HSE06 ΔSCF on r2SCAN geometries gives an O atom (neighbours Zn at 1.85 Å (which has 3 O), In at 2.03 Å (4 O), In at 2.22 Å (6 O); 3.19 Å from the defect) at an O vacancy (charge +2; the missing O was bonded to 2 In and 1 Zn; nearest metals Zn at 2.0 Å, In at 2.0 Å, In at 2.6 Å, Ga at 3.1 Å and Ga at 3.2 Å) in amorphous InGaZnO4 (cooled at 270 K/ps) (remark: not checked against measurements; a learned potential made the glass; without the cell's charged background, about 0.2 eV higher per unit of positive charge) a ΔBE(O 1s) relative to the O mean in the defect-free film of 0.08 eV.